Calculated properties

ordered Cd0.75Zn0.25S0.125Se0.875 (No. 156) (+4.5% biaxial strain in the (0001) plane, other dimensions held) was studied in DFT (PBEsol), where its energy relative to the unstrained cell equals 36.42 meV/atom and its mean in-plane stress, positive in tension equals 4.492 GPa.
PtNi2Ga (P4/mmm) was studied in hybrid DFT (HSE06), where its density of states within about 0.2 eV of the Fermi level equals 0.231 states/eV per atom, its spin polarisation near the Fermi level equals -3.16 % and its largest spin moment on one atom equals 0.748 μB.
ordered ZrTa0.5Nb0.5O4F (No. 3) was studied in DFT (PBEsol), where its formation energy equals -3.16 eV/atom.
Within evGW0@r2SCAN, RbScGeCl6 (No. 149) is found to have a calculated band gap of 6.32 eV.
Within PET-OMat-S (machine-learned potential), ordered In0.5Ga0.5As0.5P0.5 (No. 115) (+1.5% uniaxial strain along [001]) is found to have a volume of 25.2 Å³/atom.
Within DFT (PBEsol), AgAlSe2 (No. 115) (+0.75% biaxial strain in the (001) plane) (remark: without LO-TO splitting) is found to have a highest zone-center phonon of 380 cm-1.
WRh2Al (No. 139) was studied in hybrid DFT (HSE06), where its density of states within about 0.2 eV of the Fermi level equals 0.739 states/eV per atom and its mean Fermi velocity equals 3.342 10⁵ m/s.
Within DFT (r2SCAN), La2BiAs (No. 166) is found to have a volume of 33.1 Å³/atom.
Hf3NbC2N2 (No. 187) (on the lattice of Hf3ZrC2N2) was studied in SG4, where its density of states within about 0.2 eV of the Fermi level equals 0.241 states/eV per atom.
RaMg2TeS2 (No. 71) (on the lattice of RaMg2SeS2) was studied in HISS, where its calculated smallest direct gap equals 2.402 eV.
Within DFT (r2SCAN), ordered W1.5Mo1.5Ru (No. 115) is found to have a density of 14.11 g/cm³, a mean distance to the nearest neighbour of 2.780 Å, a lattice constant a of 3.932 Å, a lattice constant c of 7.927 Å and a mean distance from the Ru site to its 12 nearest neighbours of 2.788 Å.
ZnFe7N2 (No. 139) was studied in DFT (r2SCAN) (remark: doubtful: two programs disagree under PBEsol), where its magnetic moment equals 1.83 μB/atom.